Calculated properties

Task: estimate the rev-vdW-DF2 result for a Hf substitutional on Y (Hf_Y) (next to 5 P and 1 Se) in Y4P3Se (I4/mmm, #139) (1 in 16).
Answer: electronic DOS in a window of about ±0.4 eV centered on the Fermi energy 0.249 states/eV per atom

Q: What does DFT (r2SCAN) give for Y2Ag2Te3S (Cm)?
A: The mean interatomic distance between sulfur and its 5 nearest neighbouring atoms is 2.787 angstrom and the mean interatomic distance between tellurium and its 5 nearest neighbouring atoms is 2.988 angstrom.

Task: estimate the DFT (r2SCAN) result for a neutral Ag vacancy in Mg5AgZn2 (Fmmm) (32-atom cell, from the pure elements).
Answer: formation energy E_f 1.08 eV

Q: What does PBEsol0 give for La4Cu4S7O (R3m, #160)?
A: The strong-absorption onset (α = 10 μm⁻¹) is 3.484 eV, the reflectance R at λ = 589 nm is 17.59 %, the refractive index at a wavelength of 589 nm is 2.445, the extinction coefficient at 589 nm is 0.000, the refractive index at a wavelength of 193 nm is 2.268 and the extinction coefficient at 193 nm is 1.323.

Q: What does rev-vdW-DF2 give for Au4Ag3In2 (C2/m, #12) (remark: doubtful: it includes the strain energy of another functional's geometry)?
A: The enthalpy of formation is -0.11 eV atom⁻¹.

Q: What does hybrid DFT (HSE06) give for Sr3Cr2O8(100) (C2, #5) (8.6 Å film)?
A: The net spin moment is 0.15 μB/atom.

Q: What does r²SCAN+D3(BJ) give for a neutral Sc vacancy defect (Vac_Sc) in Sc6Ga2O (Fm-3m, #225) (36-atom cell, from the pure elements)?
A: The formation energy E_f is 1.08 eV.

Q: What does hybrid DFT (HSE06) give for a (001) surface slab of CrAl2 (about 12 Å thick, with In for the outermost Al)?
A: The net spin moment is 1.12 μB/atom.

Task: estimate the HSE06+D3 result for a sheet of YHBrI (P-3m1) (2 layers).
Answer: cleavage energy Ecl 0.17 J/m2

Task: estimate the DFT (r2SCAN) result for Sn substituting for Sb in Ca6NiSb2 (P-62m) (1 in 12).
Answer: lattice parameter a 8.302 angstrom, c-axis length 4.474 angstrom, average distance from the dopant site to its 9 nearest neighbors 3.297 angstrom and change in cell volume per atom 0.167 %

Q: What does HSE06+D3(BJ) give for a neutral interstitial H atom (H_i) in ZrPtSe2Te2 (P-3m1, #164) (24-atom cell)?
A: The electronic DOS in a window of about ±0.4 eV centered on the Fermi energy is 0.170 states/eV per atom.

Q: What does BLYP give for a P substitutional on B (P_B) in Sc2TiRh5B2 (P4/mbm, #127) (1 in 8)?
A: The electronic DOS in a window of about ±0.4 eV centered on the Fermi energy is 0.358 states/eV per atom.

Q: What does DFT (r2SCAN) give for a neutral Te vacancy in a sheet of InTe (36-atom cell)?
A: The out-of-plane distance between the outermost atoms is 5.654 angstrom, the mean radial displacement of the defect's first coordination shell (positive outward) is -0.382 angstrom and the maximum host-atom displacement is 0.430 angstrom.

Task: estimate the DFT (r2SCAN) result for TaNbV2N4 (P-6m2, #187).
Answer: electronic DOS in a window of about ±0.4 eV centered on the Fermi energy 0.288 states/eV per atom

Q: What does hybrid DFT (HSE06) give for CsRb2Cr3Se6 (Cm, #8)?
A: The enthalpy of formation is -1.05 eV atom⁻¹.

Q: What does WC give for a Cd substitutional on Hg (Cd_Hg) in Cu2HgSnSTe3 (Cm, #8) (1 in 4)?
A: The electronic DOS in a window of about ±0.4 eV centered on the Fermi energy is 0.155 states/eV per atom.